First-principles data

Compound & Space group & Case & Functional & Remark & Result \\
\hline
surface reaction cyclo[CH(O)CHCHCHCHCH](ads) → cyclo[CCH(O)CHCHCHCH](ads) + H(ads) on Mo(111) & - & - & RPBE//rev-vdW-DF2 & not checked against measurements & energy of reaction with all species adsorbed separately -0.17 eV \\
amorphous HfO2 & - & reaction Hf-O + HBr → Hf-Br + H-O of one molecule with one Hf-O bond, at one 1.92 Å bond picked for a low transition state, with the attacked Hf bonded to 7 O, and the leaving O to 2 Hf at an angle of 113° to the bond, in the product & r2SCAN+rVV10 & a learned potential made the glass; other bonds change too; the molecule falls apart with no barrier; the attacked bond doesn't fully break & distance between the attacked Hf and the leaving O 2.07 angstrom; Hf···Br separation of the attacked centre and the guest molecule's Br 2.88 angstrom; distance d(Br–H) between the molecule's Br and the H being transferred 2.02 angstrom; distance between the leaving O and the transferred H 0.98 angstrom \\
the aqueous cleavage of the Al-O bond of Al(OH)2(H2O)-OAl(OH)2(H2O) (a cluster model of Al2O3) by water & - & 3 further explicit waters, in pure water, hydrolysis & r2SCAN-D4/SMD//B3LYP-D4 & this method missed its lab check; the change with temperature is unreliable; the metal has fewer neighbors than in many solids, so may react far more easily than its film; the metal may hold too few waters; ωB97M-V's barriers on metals are below measured ones; forms with a further bridge, which can be much lower, were left out & lg(k/s⁻¹) per bond from Eyring theory in pure H2O at 80 °C 8.0; lg(k/s⁻¹) per bond from Eyring theory in pure H2O at 160 °C 8.3 \\
OH-terminated α-cristobalite SiO₂(101) (4.9 single silanols/nm²) & - & etch step (*O)SiF3 + HCl(g) → *OH + SiClF3(g) (HCl breaking the last Si-O back bond; once the site has reacted with 2 HF), A = 1.63 nm² per surface cell & r2SCAN+rVV10 & this method missed its lab check on barriers & forward activation barrier starting from the adsorbed reactant 1.34 eV; saddle-point energy relative to the separated reactants 0.85 eV; backward barrier from the adsorbed product state 0.76 eV \\
SiH₃SiH₂SiH₂* dissociation to SiH₃SiH₂* + SiH₂* on Mo₅Si₃(110)-Si & - & - & harmonic transition-state theory on rev-vdW-DF2 & this method missed its lab check on barriers; a bond is so stretched that an adsorbate may be little more than its pieces & decadic logarithm of the forward rate coefficient in s⁻¹ at 200 °C 8.2; decadic logarithm of the forward rate coefficient in s⁻¹ at 300 °C 9.0; decadic logarithm of the forward rate coefficient in s⁻¹ at 400 °C 9.6 \\
clean Ru(0001) surface & - & reaction CF3COOH → O2CCF3* + H*, slab cell with a surface area of 1.01 nm² & r2SCAN+rVV10 & - & d_TS(O–H) of the bond cleaved in the reaction 1.38 angstrom; lower limit of the transition-state imaginary frequency 997 1/cm; ΔZPE‡ relative to the separated reactants -0.22 eV \\
reaction Ti(CH3NCH2)(N(CH3)2)* → Ti(N(CH3)2)* + CH3NCH2* on Si-terminated C54-TiSi2(111) & - & - & harmonic transition-state theory on optB88-vdW//rev-vdW-DF2 & the same calculation in rev-vdW-DF2 missed its lab check on barriers & decadic logarithm of the forward rate coefficient in s⁻¹ at 200 °C 5.1; decadic logarithm of the forward rate coefficient in s⁻¹ at 300 °C 6.4; decadic logarithm of the forward rate coefficient in s⁻¹ at 400 °C 7.3; log10 of the reverse rate constant in s⁻¹ at 300 °C, per site at unit coverages 3.9 \\
aqueous-phase reaction of the HF₂⁻ anion with the cyclic silicon nitride cluster Si(OH)₂NH(SiH₂NH)₃ that breaks the Si–N bond of Si(OH)₂-NH & - & 3 extra explicit H2O, [etchant] = 1 M, associative pathway & ωB97M-V/C-PCM//B3LYP-D4 & this method missed its lab check; the change with temperature is unreliable; ωB97M-V's Si-N barriers are far below those from measured etch rates & decadic logarithm of the Eyring–Polanyi rate per bond in s⁻¹ at 80 °C with etchant at 1 mol dm⁻³ 4.0 \\
AlN (wurtzite), Si content 6.25% of cation sites, compensating cation vacancies 2.08% of cation sites & - & (0001) growth plane, -1% biaxial strain, disorder represented by a single quasi-random Al₄₄Si₃N₄₈ supercell & r2SCAN+rVV10 & this method missed its lab check & optical dielectric constant normal to the c-axis 4.18; high-frequency relative permittivity ε_∞ along c 4.39 \\
the gas-phase dissociative ionization e⁻ + AlF2Br → AlF2⁺ + Br + 2 e⁻ & - & - & r2SCAN-D4//ωB97X-D3(BJ) & not checked against measurements & thermodynamic threshold (T = 0 K) 13.03 eV \\
phenol adsorbed on bare NiAl(110) & - & molecular adsorption, coverage 1.08 nm⁻² & r2SCAN+rVV10 & - & shortest interfacial O-Al bond, adsorbate O to substrate Al 2.19 angstrom; largest Δd(C-O) on adsorption 0.032 angstrom; largest Δd(O-H) on adsorption 0.013 angstrom \\
beta-Si3N4 & P63/m & Fe on Si's site, charge -1, 5 unpaired electrons, no free-carrier scattering, averaged over directions & HSE06 (partly with r2SCAN force constants) + T-matrix and Boltzmann transport & the same calculation in r2SCAN missed its lab check on dopants that give free carriers; the defect's scattering is probably a little low; leaves out scattering by the defect's spin or reorientation; this method makes the pure crystal's conductivity far too high; a defect's relative effect may be much too large & defect density threshold for 10% suppression of κ_ph at T = 300 K 5.2e+18 per cm³; defect density threshold for 50% suppression of κ_ph at T = 300 K 8e+19 per cm³ \\
ordered InAs₀.₂₅P₀.₇₅ & No. 215 & germanium replacing phosphorus, alloy with ordered site occupancies & DFT-HSE06 & not converged with the cell's size; not checked against measurements & zero-phonon energy for electron capture at a centre of charge 0 0.98 eV; structural relaxation energy after a defect of charge 0 captures an electron 0.25 eV; average phonon energy for electron capture in charge state 0 22 meV; S (Huang–Rhys, lower bound) for e⁻ capture at q = 0 11.5; classical CC-diagram barrier to nonradiative electron trapping by a defect of charge 0 0.52 eV; PL band maximum ħω_max for radiative capture of a CBM electron in charge state 0 0.73 eV \\
low-density amorphous InGaZnO₄ (4.75 g/cm³) & - & O atom (bonded to 1 In, 1 Ga and 2 Zn; 3.17 Å from the defect) at interstitial H (charge +1; as a hydroxyl; nearest metals Zn at 2.4 Å, Zn at 2.4 Å, Ga at 2.7 Å, In at 2.9 Å and Zn at 3.4 Å) & DFT-r2SCAN & such values missed their lab check; a learned potential made the glass & C_Q (e²qQ/h) of ¹⁷O 2.49 MHz; quadrupolar asymmetry 0.82 \\
wurtzite GaN & No. 186 & palladium replacing gallium, total spin moment of 2 μB in the +1 charge state and 3 μB in the 0 charge state & HISS & this method missed its lab check & ε(+/0) − E_v 0.66 eV; E_c − ε(+/0) 3.40 eV \\
bixbyite In2O3 & Ia-3 & Co on In's site, charge +1, spin 1/2, on the In site with 6 O at a mean 2.18 Å, about S6 symmetry, nucleus: In with 6 O at 2.14 to 2.23 Å, 6.35 Å from the atom with the most spin, mean of 6 alike & DD-PBE0 on HSE06 geometries & the isotropic part lacks core polarization & Fermi contact hyperfine parameter a of ¹¹⁵In 1.34 MHz; axial hyperfine parameter b for indium-115 (with A∥ = a + 2b) 0.07 MHz \\